Calculated properties

Formula & Space group & System & Method & Result \\
\hline
monoclinic Al4 Ga1 Sb5 & #8 & +2.4% (100) biaxial strain & LDA & electron effective mass 0.04 m0 \\
trigonal Br1 Cl1 Li2 & #156 & -1% (0001) biaxial strain & r2SCAN & volume 22.4 Å³ per atom \\
cubic Br1 Cs4 N1 & #215 & - & PBEsol & volume 66.1 Å³ per atom \\
tetragonal Ba2 O8 Ti3 Y1 & #123 & - & RPBE & computed band gap E$_g$ 0.00 eV \\